First-principles data

crystal; space group; theory; remark; hole mass (harmonic mean over directions) [m_e]
PbBeN2; I-42d; mBJ+SOC; -; 0.409
Lu2MgSiO6; R-3; WC; doubtful; 0.946
TiBi2CaO6; R3; MS1; -; 2.263
MnCaF6; R-3m; DFT (PBEsol); doubtful; 4.947
NaAsSe2; R-3m; rMGGAC; doubtful; 0.878
CaB2SiS6; P1; DFT (PBEsol); doubtful; 1.185
LiClF2; C2/m; r2SCAN meta-GGA; -; 1.363
CdSr2O2Br2; C2/m; WC; doubtful; 1.957